InGaZnO₄ (amorphous), O atom (bonded to 1 Ga and 3 Zn; 3.77 Å from the defect) at interstitial H (charge -1; as a hydroxyl; nearest metals In at 2.6 Å, Zn at 2.6 Å, Ga at 2.7 Å, Ga at 2.8 Å and In at 3.0 Å); HSE06 on r²SCAN geometries (remark: such values missed their lab check; a learned potential made the glass; metals trap two of the electrons, and in HSE06 such forms are almost never as stable as charge +1; includes a lasting rearrangement of the glass); ¹⁷O quadrupolar coupling constant C_Q: -4.02 MHz
Ru_3/Si(100)-(2×1) with each dimer capped by one NH₂ and one H, all NH₂ groups lying along one side of the row, lowest-energy motif found, surface reactions not excluded; r²SCAN+rVV10 (remark: this method missed its lab check; may include a change of the surface itself; an atom lies within the surface; it reacts with the surface, and a lower structure may well be missing); binding energy per atom relative to isolated adatoms (positive = bound): 0.48 eV; energy per metal atom referenced to the bulk phase of the metal: 1.17 eV; E_bind per atom, free-atom reference (positive = stable): 5.50 eV
SiF₃N(CH₃)₂ adsorbed on RhSi(011) (MnP type, b < a < c setting) with Si termination; RPBE//rev-vdW-DF2 (remark: the same calculation in rev-vdW-DF2 missed its lab check); ΔE_ads (negative for stable adsorption): 0.19 eV; formation energy referenced to gas-phase CH₄, NH₃, SiH₄, HF and H₂: -1.46 eV
aluminium nitride (AlN), migration of the Cr interstitial, path: the lowest for long-range travel within one plane, charge +3; PBEsol (remark: a rival form or path lies close; not checked against measurements); activation volume for migration (positive when the barrier increases with pressure): 4.4 Å^3
gas-phase reaction AuCl(PH3) → AuCl + PH3; PBE0-D3(BJ); d_reactant(Au-P), leaving ligand: 2.207 Å; sum of Wiberg-Mayer bond orders to the leaving ligand: 0.63; relaxed force constant (1/compliance constant) of the scissile bond: 236 N/m; net Bader charge on the leaving group in the reactant: 0.40 e; electronic dissociation energy to unrelaxed fragments: 249 kJ mol⁻¹
the reaction Rh(acac)(cod)* → Rh(CH3C(O)CHC(CH2)O)(cod)* + H* on Rh(111) precovered with 5.7 NH per nm², 1.57 nm² cell, acac: acetylacetonate, cod: 1,5-cyclooctadiene; harmonic transition-state theory on r²SCAN+rVV10//rev-vdW-DF2 (remark: the same calculation in rev-vdW-DF2 missed its lab check on clean surfaces' barriers; the slab's lower magnetic state isn't used; may be too fast, as any rise to the separated fragments isn't counted); log10 of the forward rate constant in s⁻¹ at 200 °C: 3.4; log10 of the forward rate constant in s⁻¹ at 300 °C: 4.7; log10 of the forward rate constant in s⁻¹ at 400 °C: 5.6
clean tungsten (110) surface, reaction [C4H10O3Si]H* + MoCl5 → [C4H10O3Si]MoCl4* + HCl at a full inhibitor layer of butyltrihydroxysilane (bound by Si(nBu)(OH)3 → SiC4H11O3* + ½ H2; 5.4 per nm²), 1.48 nm² periodic slab, gas held at 10 Pa; transition-state theory on optB88-vdW//r²SCAN+rVV10 (remark: not checked against measurements; each molecule is taken to wait as the bound ion; from a constrained structure, not a true saddle; with estimated vibrations); log10 of the reaction probability per surface collision at 400 °C: -11.3
model SiOCH: methylated a-SiO₂, 2.8 Si-CH₃ nm⁻², 1.4 OH nm⁻², reaction O-H* + Ru(PhEt)(Et-chd) → O-Ru(PhEt)(Et-chd·H)* (Ru(PhEt)(Et-chd) = (1-ethyl-1,4-cyclohexadiene)(ethylbenzene)ruthenium) at a full inhibitor layer of bis(dimethylamino)dimethylsilane (bound by SiMe2(NMe2)2 + H* → SiC4H12N* + C2H7N; 0.7 per nm²), 1.45 nm² periodic slab, gas held at 10 Pa; transition-state theory on rev-vdW-DF2//r²SCAN+rVV10 (remark: not checked against measurements; one patch of a glass that a learned potential made; the product can fall back, so it assumes a further step that takes 1 s; the slab may have a lower form; with estimated vibrations); log10 of the net turnover frequency in s⁻¹ at 150 °C, neglecting competing reactions: -18.3; log10 of the net turnover frequency in s⁻¹ at 250 °C, neglecting competing reactions: -17.8; log10 of the net turnover frequency in s⁻¹ at 350 °C, neglecting competing reactions: -17.5
rearrangement of adsorbed Ta(NH₂)Cl to adsorbed Ta(HCl)(NH) on the N-terminated (10-11) surface of ε-TaN; rev-vdW-DF2 (remark: this method missed its lab check); activation energy (E_a) relative to the adsorbed reactant state: 2.92 eV
Si–O scission by 2 HF(aq) in the Si(OSiH₃)₂(OH)-OSiH₃ cluster representing SiO₂, associative reaction path, 1 M etchant as a preformed complex, 3 added explicit waters; r²SCAN-D4/SMD//B3LYP-D4 (remark: this method missed its lab check); maximum Gibbs energy rise from the reactants or any minimum to a later transition state at 25 °C: 58.0 kJ mol⁻¹; per-bond log10 TST rate (rate in s⁻¹) for 1 M preassociated etchant at T = 25 °C: 2.6
LiPdIn₂ (No. 225), DFT-r2SCAN optimised crystal structure; HSE06; Sharvin conductance per unit area through the (001) plane: 0.589 ×10¹⁵ S/m²; Sharvin conductance per unit area through the (110) plane: 0.601 ×10¹⁵ S/m²; Sharvin conductance per unit area through the (111) plane: 0.628 ×10¹⁵ S/m²
baddeleyite-type hafnium dioxide, As-for-O substitution (AsO), charge 0, spin 1/2, on the O site with 3 Hf at a mean 2.08 Å, about C1 symmetry, nucleus: As with 4 Hf at 2.46 to 2.79 Å and 3 O at 2.59 to 2.79 Å, part of the defect and with the most spin; r²SCAN on HSE06 geometries (remark: this charge is never the stable one); C_Q(⁷⁵As): 261 MHz; site spin magnetisation (Voronoi-cell integration): 0.559 electrons
perovskite-structured CdSnO₃, orthorhombic Pnma, fully relaxed, pseudocubic setting with a ≤ b ≤ c; LDA (remark: this method missed its lab check); a-axis lattice constant: 3.877 Å; b lattice parameter: 3.877 Å; c-axis length: 3.919 Å; unit-cell volume per formula unit (V/Z): 58.88 Å^3
non-crystalline Si₃N₄ with 4.3 surface NH₂ and 4.3 surface NH per square nanometer, reaction Ta(NtBu)(NMe2)3 → TaC10H27N4* (in which the surface's N-Si bond parts; Ta(NtBu)(NMe2)3 = (tert-butylimido)tris(dimethylamido)tantalum), 1.16 nm² periodic slab, gas held at 10 Pa; transition-state theory on HSE06-D3(BJ)//r²SCAN+rVV10 (remark: r2SCAN+rVV10 missed its lab check on sticking probabilities; crowded by its periodic images; its edge-sharing tetrahedra may be unusually reactive; one patch of a glass that a learned potential made; other bonds change too; the product can fall back, so it assumes a further step that takes 1 s; the slab has a lower form; with estimated vibrations); log10 of the net turnover frequency in s⁻¹ at 150 °C, neglecting competing reactions: -4.1; log10 of the net turnover frequency in s⁻¹ at 250 °C, neglecting competing reactions: -4.2; log10 of the net turnover frequency in s⁻¹ at 350 °C, neglecting competing reactions: -4.3; log10 of the net turnover frequency in s⁻¹ at 450 °C, neglecting competing reactions: -5.7
zinc-blende Si₀.₅Ge₀.₅ (No. 216), B-for-Ge substitution (BGe), ordered alloy, ground-state structure in each charge state; HSE06 (remark: not checked against measurements); isotropic elastic dipole in charge state -1 with the Fermi level at the VBM (positive for lattice expansion): -11.9 eV
an antiparallel bilayer of InSe sliding from AbbA BaaB to AbbA CbbC stacking, sites lettered from the bottom, anions in capitals; rev-vdW-DF2 (remark: not checked against measurements); lattice const. (fixed to the 1L value): 4.035 Å